{"compound": "Mg5Y", "space_group": "P4/mmm", "system": "(101) slab, 13.3 Å thick", "method": "DFT-PBEsol", "surface formation energy [J/m²]": 0.9}
{"compound": "Ti2SnN", "space_group": "R3m", "system": "(11-20) slab, 6.1 Å thick", "method": "PET-MAD-S 1.6 (machine-learned potential)", "surface formation energy [J/m²]": 1.8}
{"compound": "Pt2Ag3", "space_group": "R-3m", "system": "(10-11) slab, 9.6 Å thick", "method": "DFT-HSE06", "remark": "doubtful: it includes the strain energy of another functional's geometry", "surface formation energy [J/m²]": 1.3}
{"compound": "BaSr2Zn4", "space_group": "Immm", "system": "(100) slab, 11.0 Å thick", "method": "N12", "remark": "doubtful: it includes the strain energy of another functional's geometry", "surface formation energy [J/m²]": 0.6}
{"compound": "B20 PtAl", "system": "(001) slab, 7.3 Å thick", "method": "SevenNet-0 (machine-learned potential)", "surface formation energy [J/m²]": 1.1}
{"compound": "La2PdGe2", "space_group": "C2/m", "system": "(010) surface, 4.4 Å film", "method": "DFT-r2SCAN", "surface formation energy [J/m²]": 1.1}
{"compound": "Ca2Al3", "space_group": "Fdd2", "system": "(100) surface, 12.7 Å film", "method": "DFT-r2SCAN", "surface formation energy [J/m²]": 0.9}
{"compound": "Ba2SrS3", "space_group": "Immm", "system": "(010) surface, 9.3 Å film", "method": "DFT (LDA)", "remark": "doubtful: it includes the strain energy of another functional's geometry", "surface formation energy [J/m²]": 0.4}
{"compound": "SrLa2", "space_group": "P-3m1", "system": "(10-10) slab, 6.6 Å thick", "method": "DFT-HSE06", "remark": "doubtful: it includes the strain energy of another functional's geometry", "surface formation energy [J/m²]": 0.6}
{"compound": "Rb2TeO2F4", "space_group": "C2/m", "system": "(110) slab, 20.7 Å thick", "method": "SevenNet-l3i5 (machine-learned potential)", "surface formation energy [J/m²]": 0.2}
{"compound": "Ag4Sn2Se5", "space_group": "R-3m", "system": "(10-11) surface, 3.6 Å film", "method": "PET-MAD-S 1.6 (machine-learned potential)", "surface formation energy [J/m²]": 0.3}
{"compound": "K2SiH6", "space_group": "P-3m1", "system": "(11-20) surface, 5.3 Å film", "method": "DFT-PBEsol", "surface formation energy [J/m²]": 0.4}